{"compound": "BeAg2SiO4", "space_group": "Pca21", "method": "r²SCAN shifted to the HSE06 gap", "index of refraction along a at a wavelength of 589 nm": 1.99, "n (E ∥ b, λ = 589 nm)": 1.97, "refractive index along the c axis at 589 nm": 1.99}
{"compound": "InAlSe2", "space_group": "P-1", "method": "r²SCAN+rVV10 shifted to the HSE06 gap", "principal refractive index at 589 nm (5° from b)": 3.14, "refractive index at 589 nm in a direction 31° from the a axis": 3.27, "refractive index (589 nm, nearly ⊥ ab plane)": 3.33}
{"compound": "ScSrAsO", "space_group": "Pmc21", "method": "r²SCAN shifted to the HSE06 gap", "index of refraction along a at a wavelength of 589 nm": 3.01, "n (E ∥ b, λ = 589 nm)": 2.59, "refractive index along the c axis at 589 nm": 2.62}
{"compound": "magnesium manganese oxide MgMn4O8", "space_group": "Pm", "method": "r²SCAN+U shifted to the HSE06 gap", "refractive index at 589 nm in a direction 26° from the a axis": 2.28, "n at 589 nm along the indicatrix axis 28° from the crystallographic c axis": 2.48, "refractive index at 589 nm nearly normal to the ac plane": 2.66}